Calculated properties

At the HSE12+SOC level, the (100) surface of ScAlGe [C2/m] (12.3 Å film) shows a density of states within about 0.2 eV of the Fermi energy of 0.376 states/eV per atom. At the DFT-r2SCAN level, Ni(Ga) in indium gallium aluminum phosphide InGa₂Al₃P₆ [P4̄m2, no. 115] (on 1 of 4 sublattice sites) shows an a of 3.934 Å, a c of 16.15 Å, an average nearest-neighbor distance at the 4-coordinate dopant site of 2.205 Å and a relative change in volume per atom of -2.017 %. According to DFT-r2SCAN, neutral V(O) (site 4 of 4) in TeSO₄ [Cc, no. 9] (simulation box of 24 atoms) has a calculated largest gap near EF of 2.350 eV and a calculated E_gap (HOMO-LUMO) of 2.350 eV. At the DFT (LDA) level, the (0 0 1) facet of calcium tin fluoride CaSnF₆ [Fm3̄m, no. 225] (4.2 Å slab) shows an ionisation energy of 9.22 eV.